Formula; Space group; System; Theory; Principal ¹⁴N hyperfine value (smallest in size) [MHz]; Principal ¹⁴N hyperfine value (middle in size) [MHz]; Principal ¹⁴N hyperfine value (largest in size) [MHz]; Core-polarization part of the isotropic ¹⁴N hyperfine coupling [MHz]
wurtzite GaN; P63mc; Al on Ga's site next to Be on Ga's site, charge 0, spin 1/2, about Cs symmetry, nucleus: N with 4 Ga at 1.95 Å, 2.99 Å from the atom with the most spin, mean of 2 alike; HSE06 hybrid DFT; 1.31; 1.34; 8.60; -2.33